DFT results

Au3Sb (space group Pm-3m); DFT (r2SCAN); λ_dip (reflectance) 560 nm; reflectance R(λ_dip) 64 %
Ir3Ba4O10 (space group Cmce, No. 64); DFT (r2SCAN); volume scaling exponent of the magnetic moment 0.17; inverse volume compressibility 108 GPa
Ti5Pd4P4 (space group I4/m); DFT (r2SCAN); electric field gradient (EFG) Vzz at phosphorus nuclei 0.87 ×10²¹ V/m²; η of the EFG at P 0.04
Pd2Nb3 (space group I4/mmm, No. 139); DFT (r2SCAN); mean atoms-in-molecules (AIM) basin volume for Nb 15.7 Å3; mean atoms-in-molecules (AIM) basin volume for Pd 17.8 Å3